Relaxed structures from a DFT study of SiHI2 adsorbed on Si-terminated NbSi2(10-12) precovered with 13.7 Si per nm²

They can include metastable forms and reference structures, such as a clean host or a free molecule. Learned potentials proposed many of the starting structures, and made any amorphous part.

A slab (HI2Nb27Si82), relaxed in rev-vdW-DF2 with the first 45 atoms held:
112
Lattice="14.3393 0 0 -4.658 10.7008 0 0 0 27.5" pbc="T T F"
Si 10.837 1.617 6
Si 6.56 2.243 6.037
Si -0.275 5.184 6
Si 9.787 5.81 6.037
Si 2.952 8.751 6
Si -1.325 9.377 6.037
Si 13.782 0.504 6.487
Si 2.67 4.071 6.487
Si 5.897 7.638 6.487
Nb 8.364 0.541 6.881
Si 4.105 1.081 6.863
Nb 11.592 4.108 6.881
Si 7.332 4.648 6.863
Nb 0.479 7.674 6.881
Si 10.559 8.215 6.863
Nb 0.284 2.986 7.313
Nb 3.511 6.553 7.313
Nb 6.738 10.12 7.313
Nb 1.702 0.082 7.744
Nb 4.929 3.648 7.744
Nb 8.156 7.215 7.744
Si 9.119 3.031 7.763
Si -1.993 6.598 7.763
Si 1.234 10.165 7.763
Si 12.238 1.901 8.138
Si 1.126 5.468 8.138
Si 4.353 9.035 8.138
Si 6.803 2.023 8.588
Si 2.526 2.649 8.626
Si 10.03 5.59 8.588
Si 5.753 6.216 8.626
Si -1.082 9.157 8.588
Si 8.981 9.783 8.626
Si 9.748 0.911 9.076
Si -1.364 4.478 9.076
Si 1.863 8.045 9.076
Nb 4.331 0.947 9.47
Si 0.071 1.487 9.451
Nb 7.558 4.514 9.47
Si 3.298 5.054 9.451
Nb 10.785 8.081 9.47
Si 6.525 8.621 9.451
Nb 10.589 3.393 9.901
Nb -0.523 6.96 9.901
Nb 2.704 10.526 9.901
Nb 11.996 0.477 10.329
Si 5.086 3.429 10.31
Nb 0.89 4.067 10.346
Si 8.34 7.016 10.339
Nb 4.112 7.63 10.314
Si -2.807 10.551 10.319
Si 8.208 2.279 10.698
Si 11.461 5.841 10.706
Si 0.309 9.426 10.702
Si 5.943 5.974 11.137
Si 2.791 2.446 11.173
Si 12.854 3.057 11.162
Si 1.726 6.638 11.162
Si 9.253 9.549 11.18
Si 4.925 10.173 11.183
Si 9.003 4.898 11.619
Si 5.751 1.347 11.67
Si -2.15 8.408 11.67
Nb 0.323 1.338 12.104
Si 10.402 1.891 12.086
Nb 3.54 4.954 12.066
Si -0.752 5.5 12.115
Nb 6.731 8.484 12.12
Si 2.493 9.028 12.111
Nb 3.334 0.244 12.42
Nb 6.585 3.801 12.417
Nb 9.753 7.345 12.579
Si 12.205 0.17 12.914
Si 1.217 3.79 12.882
Nb 11.219 4.402 12.902
Si 4.22 7.469 12.911
Nb 0.08 8.032 12.917
Nb 7.994 0.861 12.956
Si 7.436 6.178 13.1
Si 4.285 2.692 13.256
Si -3.578 9.711 13.368
Si 8.863 3.292 13.513
Si 12.778 2.467 13.574
Si 1.006 10.431 13.555
Si 1.721 6.034 13.679
Si -2.223 6.777 13.758
Si 5.297 10.093 13.821
Si 8.39 8.78 14.333
Si 1.596 1.963 14.449
Si 4.359 5.621 14.533
Si 6.019 7.687 14.61
Si -1.517 9.761 14.726
Si 14.019 0.402 14.779
Si 6.81 4.778 14.973
Si 8.952 6.181 15.129
Si 3.816 1.344 15.211
Si 1.437 7.875 15.211
Si 0.778 4.207 15.285
Si 3.194 9.563 15.287
Si -1.751 4.024 15.36
Si 6.664 0.855 15.528
Si 8.829 1.889 15.47
Si 10.072 4.1 15.467
Si -0.998 7.672 15.637
Si 10.813 0.611 15.767
Si 2.452 5.833 16.135
Si 12.836 1.758 16.39
Si 5.27 9.162 16.366
Si 8.645 7.085 17.277
H 7.277 7.622 17.564
I 10.182 8.99 17.767
I 9.016 5.267 18.932

A slab (HI2Nb27Si82), relaxed in rev-vdW-DF2 with the first 45 atoms held:
112
Lattice="14.3393 0 0 -4.658 10.7008 0 0 0 27.5" pbc="T T F"
Si 10.837 1.617 6
Si 6.56 2.243 6.037
Si -0.275 5.184 6
Si 9.787 5.81 6.037
Si 2.952 8.751 6
Si -1.325 9.377 6.037
Si 13.782 0.504 6.487
Si 2.67 4.071 6.487
Si 5.897 7.638 6.487
Nb 8.364 0.541 6.881
Si 4.105 1.081 6.863
Nb 11.592 4.108 6.881
Si 7.332 4.648 6.863
Nb 0.479 7.674 6.881
Si 10.559 8.215 6.863
Nb 0.284 2.986 7.313
Nb 3.511 6.553 7.313
Nb 6.738 10.12 7.313
Nb 1.702 0.082 7.744
Nb 4.929 3.648 7.744
Nb 8.156 7.215 7.744
Si 9.119 3.031 7.763
Si -1.993 6.598 7.763
Si 1.234 10.165 7.763
Si 12.238 1.901 8.138
Si 1.126 5.468 8.138
Si 4.353 9.035 8.138
Si 6.803 2.023 8.588
Si 2.526 2.649 8.626
Si 10.03 5.59 8.588
Si 5.753 6.216 8.626
Si -1.082 9.157 8.588
Si 8.981 9.783 8.626
Si 9.748 0.911 9.076
Si -1.364 4.478 9.076
Si 1.863 8.045 9.076
Nb 4.331 0.947 9.47
Si 0.071 1.487 9.451
Nb 7.558 4.514 9.47
Si 3.298 5.054 9.451
Nb 10.785 8.081 9.47
Si 6.525 8.621 9.451
Nb 10.589 3.393 9.901
Nb -0.523 6.96 9.901
Nb 2.704 10.526 9.901
Nb 12.003 0.479 10.314
Si 5.081 3.428 10.307
Nb 0.889 4.069 10.343
Si 8.325 7.014 10.331
Nb 4.115 7.635 10.324
Si -2.806 10.55 10.316
Si 8.216 2.271 10.703
Si 11.464 5.839 10.709
Si 0.314 9.426 10.7
Si 12.856 3.049 11.104
Si 5.942 5.977 11.148
Si 2.793 2.442 11.174
Si 1.727 6.644 11.164
Si 9.242 9.543 11.173
Si 4.933 10.17 11.194
Si 9.005 4.888 11.61
Si -2.135 8.406 11.648
Si 5.75 1.336 11.674
Nb 0.321 1.326 12.122
Si 10.431 1.878 12.142
Nb 3.536 4.959 12.064
Si -0.744 5.504 12.121
Si 2.489 9.044 12.11
Nb 6.743 8.5 12.175
Nb 3.331 0.234 12.419
Nb 6.582 3.785 12.4
Nb 9.769 7.338 12.51
Si 12.25 0.227 12.884
Si 1.24 3.772 12.874
Si 4.219 7.491 12.922
Nb 0.079 8.032 12.915
Nb 8 0.847 12.964
Nb 11.201 4.439 12.956
Si 7.463 6.151 13.101
Si 4.28 2.692 13.258
Si -3.533 9.656 13.348
Si 12.839 2.59 13.465
Si 8.846 3.293 13.535
Si 0.996 10.434 13.565
Si 1.689 6.022 13.664
Si -2.224 6.805 13.754
Si 5.438 10.281 13.873
Si 8.466 8.651 14.381
Si 1.528 1.934 14.48
Si 4.34 5.622 14.531
Si 5.972 7.723 14.63
Si -1.524 9.767 14.747
Si 13.986 0.271 14.753
Si 6.725 4.743 14.928
Si 3.761 1.355 15.214
Si 8.703 6.263 15.229
Si 1.44 7.861 15.201
Si 3.277 9.475 15.213
Si 0.779 4.177 15.271
Si 12.594 4.003 15.395
Si 6.663 0.729 15.548
Si 8.736 1.916 15.503
Si 9.987 4.198 15.51
Si -0.994 7.673 15.64
Si 10.559 0.49 16.034
Si 12.615 1.668 16.149
Si 2.44 5.818 16.13
Si 5.16 8.966 16.573
Si 13.649 1.283 18.227
I 9.737 9.612 18.166
I 1.25 2.769 18.633
H 12.757 1.418 19.417

A slab (HI2Nb27Si82), relaxed in rev-vdW-DF2 with the first 45 atoms held:
112
Lattice="14.3393 0 0 -4.658 10.7008 0 0 0 27.5" pbc="T T F"
Si 10.837 1.617 6
Si 6.56 2.243 6.037
Si -0.275 5.184 6
Si 9.787 5.81 6.037
Si 2.952 8.751 6
Si -1.325 9.377 6.037
Si 13.782 0.504 6.487
Si 2.67 4.071 6.487
Si 5.897 7.638 6.487
Nb 8.364 0.541 6.881
Si 4.105 1.081 6.863
Nb 11.592 4.108 6.881
Si 7.332 4.648 6.863
Nb 0.479 7.674 6.881
Si 10.559 8.215 6.863
Nb 0.284 2.986 7.313
Nb 3.511 6.553 7.313
Nb 6.738 10.12 7.313
Nb 1.702 0.082 7.744
Nb 4.929 3.648 7.744
Nb 8.156 7.215 7.744
Si 9.119 3.031 7.763
Si -1.993 6.598 7.763
Si 1.234 10.165 7.763
Si 12.238 1.901 8.138
Si 1.126 5.468 8.138
Si 4.353 9.035 8.138
Si 6.803 2.023 8.588
Si 2.526 2.649 8.626
Si 10.03 5.59 8.588
Si 5.753 6.216 8.626
Si -1.082 9.157 8.588
Si 8.981 9.783 8.626
Si 9.748 0.911 9.076
Si -1.364 4.478 9.076
Si 1.863 8.045 9.076
Nb 4.331 0.947 9.47
Si 0.071 1.487 9.451
Nb 7.558 4.514 9.47
Si 3.298 5.054 9.451
Nb 10.785 8.081 9.47
Si 6.525 8.621 9.451
Nb 10.589 3.393 9.901
Nb -0.523 6.96 9.901
Nb 2.704 10.526 9.901
Si 5.081 3.43 10.311
Nb 0.885 4.065 10.341
Si 8.327 7.016 10.325
Nb 4.111 7.628 10.305
Si -2.804 10.547 10.323
Nb 11.994 0.479 10.366
Si 8.211 2.298 10.671
Si 11.465 5.838 10.716
Si 0.319 9.422 10.715
Si 5.934 5.968 11.131
Si 2.778 2.434 11.173
Si 12.852 3.039 11.151
Si 1.727 6.645 11.172
Si 9.231 9.559 11.18
Si 4.945 10.191 11.16
Si 9.021 4.882 11.59
Si 5.718 1.346 11.668
Si -2.122 8.41 11.669
Nb 0.323 1.325 12.111
Si 10.371 1.932 12.083
Nb 3.52 4.945 12.05
Si -0.741 5.489 12.123
Nb 6.742 8.476 12.122
Si 2.54 9.036 12.156
Nb 3.341 0.237 12.431
Nb 6.576 3.801 12.41
Nb 9.773 7.346 12.52
Nb 7.968 0.932 12.864
Si 1.205 3.768 12.872
Si 4.28 7.472 12.892
Nb 11.201 4.427 12.952
Si 7.478 6.141 13.049
Nb 0.101 8.027 12.966
Si 11.962 0.154 13.104
Si 4.275 2.69 13.258
Si -3.578 9.698 13.352
Si 12.796 2.468 13.528
Si 1.06 10.405 13.548
Si 8.844 3.343 13.561
Si 1.699 6.009 13.703
Si -2.215 6.773 13.752
Si 4.953 9.856 13.758
Si 1.634 1.912 14.431
Si 8.411 8.727 14.364
Si 4.234 5.637 14.495
Si 6.082 7.519 14.663
Si -1.516 9.779 14.742
Si 13.992 0.38 14.75
Si 9.15 6.189 14.929
Si 6.81 4.939 15.004
Si 3.878 1.347 15.227
Si 8.888 1.734 15.323
Si 0.777 4.122 15.262
Si 12.63 3.913 15.401
Si 1.309 7.771 15.385
Si 6.691 0.847 15.463
Si 10.921 0.533 15.595
Si 10.101 4.071 15.565
Si -1.098 7.672 15.674
Si 5.185 9.166 16.141
Si 2.384 5.725 16.161
Si 2.777 9.444 16.262
Si 12.865 1.668 16.46
Si 2.506 9.492 18.587
H 1.125 9.692 19.12
I 8.497 0.755 19.33
I 3.385 7.425 19.625

A slab (HI2Nb27Si82), relaxed in rev-vdW-DF2 with the first 45 atoms held:
112
Lattice="14.3393 0 0 -4.658 10.7008 0 0 0 27.5" pbc="T T F"
Si 10.837 1.617 6
Si 6.56 2.243 6.037
Si -0.275 5.184 6
Si 9.787 5.81 6.037
Si 2.952 8.751 6
Si -1.325 9.377 6.037
Si 13.782 0.504 6.487
Si 2.67 4.071 6.487
Si 5.897 7.638 6.487
Nb 8.364 0.541 6.881
Si 4.105 1.081 6.863
Nb 11.592 4.108 6.881
Si 7.332 4.648 6.863
Nb 0.479 7.674 6.881
Si 10.559 8.215 6.863
Nb 0.284 2.986 7.313
Nb 3.511 6.553 7.313
Nb 6.738 10.12 7.313
Nb 1.702 0.082 7.744
Nb 4.929 3.648 7.744
Nb 8.156 7.215 7.744
Si 9.119 3.031 7.763
Si -1.993 6.598 7.763
Si 1.234 10.165 7.763
Si 12.238 1.901 8.138
Si 1.126 5.468 8.138
Si 4.353 9.035 8.138
Si 6.803 2.023 8.588
Si 2.526 2.649 8.626
Si 10.03 5.59 8.588
Si 5.753 6.216 8.626
Si -1.082 9.157 8.588
Si 8.981 9.783 8.626
Si 9.748 0.911 9.076
Si -1.364 4.478 9.076
Si 1.863 8.045 9.076
Nb 4.331 0.947 9.47
Si 0.071 1.487 9.451
Nb 7.558 4.514 9.47
Si 3.298 5.054 9.451
Nb 10.785 8.081 9.47
Si 6.525 8.621 9.451
Nb 10.589 3.393 9.901
Nb -0.523 6.96 9.901
Nb 2.704 10.526 9.901
Nb 11.997 0.478 10.33
Si 5.091 3.43 10.317
Nb 0.886 4.066 10.344
Si 8.334 7.013 10.325
Nb 4.11 7.631 10.325
Si -2.803 10.553 10.318
Si 8.205 2.281 10.703
Si 11.46 5.84 10.71
Si 0.315 9.426 10.702
Si 5.936 5.97 11.136
Si 2.793 2.445 11.174
Si 12.851 3.057 11.157
Si 1.726 6.639 11.167
Si 9.254 9.557 11.17
Si 4.929 10.178 11.177
Si 9.012 4.882 11.61
Si 5.754 1.348 11.675
Si -2.137 8.411 11.662
Nb 0.322 1.337 12.106
Si 10.402 1.895 12.091
Nb 3.531 4.951 12.058
Si -0.749 5.495 12.119
Nb 6.735 8.488 12.116
Si 2.491 9.026 12.108
Nb 3.341 0.24 12.416
Nb 6.585 3.806 12.433
Nb 9.769 7.346 12.538
Si 12.205 0.174 12.921
Si 1.215 3.786 12.877
Nb 11.204 4.422 12.942
Si 4.275 7.501 12.938
Nb 0.087 8.033 12.924
Nb 7.997 0.856 12.955
Si 7.453 6.177 13.033
Si 4.283 2.686 13.262
Si -3.568 9.709 13.354
Si 8.86 3.273 13.53
Si 12.786 2.48 13.558
Si 1.008 10.435 13.563
Si 1.715 6.021 13.683
Si -2.215 6.789 13.758
Si 5.309 10.07 13.817
Si 8.405 8.757 14.306
Si 1.583 1.964 14.448
Si 4.288 5.639 14.507
Si 6.165 7.615 14.673
Si -1.533 9.766 14.73
Si 14.003 0.365 14.765
Si 6.854 5.003 15.031
Si 9.156 6.225 15.001
Si 3.784 1.347 15.217
Si 1.43 7.856 15.22
Si 3.242 9.487 15.24
Si 0.771 4.192 15.281
Si 8.825 1.824 15.447
Si 12.6 3.988 15.368
Si 10.068 4.035 15.511
Si 6.686 0.765 15.56
Si -1.008 7.682 15.641
Si 10.831 0.582 15.775
Si 2.435 5.813 16.156
Si 12.854 1.729 16.394
Si 5.306 9.121 16.353
Si 9.726 6.828 17.217
H 11.065 6.293 17.615
I 9.828 9.265 17.796
I 8.069 5.739 18.705
